Simulation summary

| Crystal | Space group | Theory | Average volume per atom [Å³/atom] |
|---|---|---|---|
| tetragonal GeNb2GaSb2 | P-4m2, no. 115 | LDA | 18.3 |